Simulation summary

1. single copper adatom on copper (111) with manganese on a quarter of the top-layer lattice sites: RPBE (remark: the same calculation in r2SCAN+rVV10 missed its lab check on metal adatoms; the added element's arrangement is assumed) adsorption energy from the free atom (negative if bound) -2.427 eV
2. AlN(10-10), with one NH2 on each top Al and one H on each top N, band of the torsion of NH2 bonded to Al (mixed with the rock of NH2 bonded to Al; wag of NH2 bonded to Al; one mode per cell), 0.9 nm² cell: DFT-PBEsol (remark: not checked against measurements) infrared intensity (per cell, field normal to the surface) 13 km/mol
3. decomposition of adsorbed Ni(CO)4 to adsorbed Ni(CO)3 and CO over Ni/Si-terminated NiSi(111) with 2.6 preadsorbed silicon atoms per square nanometer, supercell area of 1.16 nm²: RPBE//rev-vdW-DF2 (remark: only an estimate, as no saddle converged) energy of the transition state relative to the gas-phase reactant 1.34 eV
4. anatase TiO2 with 1 Pb for Ti and 1 O vacancy in 16 formula units, lowest arrangement found, stress-free: HSE06 on r²SCAN+rVV10 geometries (remark: the same calculation in r2SCAN+rVV10 missed its lab check; the rutile cell is partly reconstructed; the rutile cell can't hold a distortion that may lower it; these methods wrongly put other TiO2 phases below rutile) energy relative to the rutile phase -85.0 meV per formula unit
5. a-HfO2 (6.7 OH/nm²), reaction O-H* + Hf(OtBu)4 → O-Hf(OtBu)3* + tBuOH (Hf(OtBu)4 = tetrakis(tert-butoxo)hafnium) at a full inhibitor layer of butanethiol (bound by BuSH + OH* → C4H9S* + H2O; 3.3 per nm²), less one molecule per cell,, lateral cell area 1.19 nm², under 10 Pa of gas: transition-state theory on HSE06-D3(BJ)//r²SCAN+rVV10 (remark: not checked against measurements; an unconfirmed saddle; crowded by its periodic images; one patch of a glass that a learned potential made; the separated products may be too high; with estimated vibrations) log10 of the net rate per site in s⁻¹, ignoring competing reactions (150 °C) 1.3, log10 of the net rate per site in s⁻¹, ignoring competing reactions (250 °C) -0.2, log10 of the net rate per site in s⁻¹, ignoring competing reactions (350 °C) -1.2
6. aqueous cleavage of the P-O bond of PO(OH)2-OPO(OH)2 (a cluster model of phosphosilicate glass) by F⁻, explicit solvation by 3 further H2O, 1 mol dm⁻³ etchant, by an associative mechanism: ωB97M-V/C-PCM//B3LYP-D4 (remark: this method missed its lab check; the change with temperature is unreliable) log10 of the Eyring rate per bond in s⁻¹ (80 °C, 1 mol/L of etchant) 1.8
7. a-InZnO (In:Zn = 1:2), Zn atom (bonded to 4 O; to 3 O without the defect; 2.39 Å from the defect) at interstitial H (charge -1; as a hydroxyl; nearest metals Zn at 2.3 Å, Zn at 2.4 Å, Zn at 2.5 Å, In at 2.8 Å and Zn at 3.0 Å): DFT-r2SCAN (remark: such values missed their lab check; a learned potential made the glass; metals trap two of the electrons, and in HSE06 such forms are almost never as stable as charge +1) quadrupole coupling C_Q of ⁶⁷Zn 13.7 MHz, field-gradient asymmetry η 0.48
8. ZrO2 in Pca21, interstitial Zn: DFT-r2SCAN (remark: this charge state isn't settled) Bader charge of the Zn atom (defect charge -1) 0.32 e, Bader charge of the Zn atom (defect charge -2) 0.03 e